First-principles data

1. amorphous In-Zn oxide (In:Zn = 1:5), O atom (neighbours Zn at 1.93 Å (which has 5 O), Zn at 1.94 Å (3 O), Zn at 2.03 Å (5 O), In at 2.17 Å (6 O); 3.0 Å from the defect) at an O vacancy holding one H (charge -1; as H on metal; the missing O was bonded to 4 Zn; nearest metals Zn at 1.8 Å, Zn at 1.9 Å, Zn at 2.4 Å, Zn at 2.6 Å and Zn at 3.2 Å): r²SCAN (remark: such values missed their lab check; a learned potential made the glass; it may ionize in a larger cell; metals trap two of the electrons, and in HSE06 such forms are almost never as stable as charge +1) nuclear quadrupole coupling constant C_Q of ¹⁷O -1.71 MHz, η_Q 0.81
2. surface reaction cyclo[CH2CH2CH2CH2CH](ads) → cyclo[CH2CH2CH2CHCH](ads) + H(ads) on Ni(111): harmonic transition-state theory on rev-vdW-DF2 (remark: this method missed its lab check on barriers) log10 k_fwd (s⁻¹) at 200 °C 12.6, log10 k_fwd (s⁻¹) at 300 °C 12.7, log10 k_fwd (s⁻¹) at 400 °C 12.8, log10 of the backward rate constant in site⁻¹ s⁻¹ at 300 °C and unit coverages 7.7
3. gas-phase reaction MoOF4 + SiF(OH)(OSiH3)2 → Mo(OSiF(OSiH3)2)(OH)F4, second reactant: a molecular model of a silanol beside a fluoride; surface modeled: silica: ωB97X-D3(BJ) hydrogen–oxygen distance across the broken bond in the product 3.41 angstrom, residual H···O Mayer bond order in the product after cleavage of that bond 0.00, interatomic distance R(Mo-O) of the newly created bond in the product 1.80 angstrom, MBO(Mo–O) for the new bond in the product 1.12, interatomic distance R(H-O) of the newly created bond in the product 0.97 angstrom, MBO(H–O) for the new bond in the product 0.93
4. WAl5 (10-11) surface [P6322, #182], outer planes as cut: Al/Al/Al/Al at depths of 0.0/0.3/0.6/1.0 Å, number 3 by rising energy of 3 such terminations, which differ deeper down: RPBE//rev-vdW-DF2 (remark: not checked against measurements) E_surf (at mid-range chemical potentials) 1.37 J/m^2
5. strained Si0.5Ge0.5(001)-(2×1):H, lattice-matched in plane to Si (strain −2.0%), reaction Si2H6(g) + H* → SiH3* + SiH4(g) (exchange with a surface group; the molecule's Si atom gives one of its own H atoms to the leaving group, and takes the surface's) at a surface Si atom, periodic surface cell, 2.36 nm²: transition-state theory on rev-vdW-DF2//r2SCAN+rVV10 (remark: not checked against measurements; one random arrangement of the alloy) log10 of the surface reaction rate constant in s⁻¹, starting from the adsorbed state, at 800 °C 4.6
6. InGaZnO4 [P2/m], interstitial F, Ga and Zn ordered in rows, charge 0, spin 1/2, about Cs symmetry, nucleus: Ga with 5 O at 1.90 to 2.00 Å, 2.0 Å from the atom with the most spin: HSE06 (remark: the isotropic part lacks core polarization) ⁶⁹Ga isotropic hyperfine coupling -117 MHz, ⁶⁹Ga anisotropic hyperfine parameter b (A∥ = a + 2b) -2.82 MHz
7. gas-phase EI fragmentation VOBr + e⁻ → [VO]⁺ + Br + 2e⁻: CCSD(T)//ωB97X-D3(BJ) (remark: not checked against measurements; some of this molecule's thresholds have a large triples correction) 0 K thermochemical threshold energy 11.11 eV
8. Al(CH3)ClI adsorbed on Al-terminated Al3Ta(110): optB88-vdW//rev-vdW-DF2 (remark: the same calculation in rev-vdW-DF2 missed its lab check) adsorption energy, with more negative values meaning stronger binding -2.09 eV, formation energy E_f with respect to solid aluminum and gaseous CH4, HCl, HI and H2 -3.73 eV
9. gaseous GaCl2(AsH3), name: (arsine)dichlorogallium: ωB97M-V//ωB97X-D3(BJ) Ga 4s component of the MO hosting the attached electron after geometry relaxation of the anion 43 %, Cl 3p component of the MO hosting the attached electron after geometry relaxation of the anion 38 %, Ga 4p component of the MO hosting the attached electron after geometry relaxation of the anion 14 %, residual weight of the relaxed anion's extra-electron orbital after projecting out the occupied free-atom shells 4 %, excess-electron orbital RMS radius (optimised anion) 2.1 angstrom
10. TiN [Fm-3m, #225], stretched equally in all directions within (100), thickness unconstrained: PBEsol average in-plane true stress at 0.8% biaxial strain 5.56 GPa, average in-plane true stress at 2% biaxial strain 12.7 GPa, average in-plane true stress at 4% biaxial strain 22.3 GPa
11. initially bare RuO2(110), after replacing 0.9 O per nm² by 2 Cl each, reaction O(surface) + 2 HCl(g) → 2 Cl(surface) + H2O(g), 1.18 nm² cell: rev-vdW-DF2//r2SCAN+rVV10 (remark: not checked against measurements) mean ΔE_rxn from zero up to this coverage -2.33 eV
12. intermediate in the aqueous cleavage of the Si-O bond of SiH-O at a corner of the cage Si4O6, whose other corners bear H (a cluster model of hydrogen silsesquioxane) by HF with H3O⁺, 3 further explicit waters, etchant at 1 mol/L, its parts already together, associative path; at this point: adduct: ωB97M-V/SMD//B3LYP-D4 Si-O Wiberg bond order (bond to the leaving group) 0.58, IAO charge on the central Si atom 1.64 e, IAO charge q(O) of the leaving atom -0.98 e, Si-F Wiberg bond order (new bond) 0.43
13. bare Mo(110) surface, reaction Mo(CO)6 → Mo(CO)5* + CO* at a full inhibitor layer of isopropanol (bound by iPrOH → C3H7O* + ½ H2; 3.9 per nm²), less one molecule per cell,, 10 Pa gas pressure, 1.54 nm² cell: transition-state theory on rev-vdW-DF2//r2SCAN+rVV10 (remark: not checked against measurements; from a constrained structure, not a true saddle; the inhibitors move aside, over an unknown barrier; with estimated vibrations) log10 of the reverse rate constant in s⁻¹ at 250 °C 11.4, lg of the reactive collision probability at the surface at 250 °C 0.0
14. gas-phase reaction Si(CH3)3(N(CH3)2) + SiCl(OSiH3)3 → SiCl(CH3)3 + Si(OSiH3)3(N(CH3)2), second reactant: a molecular model of a chloride; surface modeled: silica: ωB97M-V//ωB97X-D3(BJ) (remark: not checked against measurements; part of the path wasn't followed, so the barrier may be higher) 298 K activation enthalpy for the singlet channel measured from the separated-reactant asymptote 83.1 kJ/mol
15. antipolar orthorhombic ZrO2 (Pbca) with 3.12% of the cations replaced by Gd and 1.56% of the anions by F, stress-free, Zr31GdO63F SQS supercell, one configuration: PBEsol (remark: not checked against measurements) relative energy with respect to the ferroelectric Pca2_1 phase -9.9 meV per formula unit
16. gaseous IrCp(NCMe)⁻, anion of: (acetonitrile)(cyclopentadienyl)iridium: ωB97M-V//ωB97X-D3(BJ) ground-state multiplicity 2